{"formula": "orthorhombic Al2CS", "sg": "Pna21", "xc": "DFT-r2SCAN", "volume [Å3/atom]": 15.2}
{"formula": "triclinic SrPdZr7O16", "sg": "P1", "xc": "r²SCAN0", "volume [Å3/atom]": 12.4}